compound  symmetry  functional  atomic volume [Å³/atom]
Hf1 N4 Ti1 V2  P2/m, #10  optB88-vdW  9.8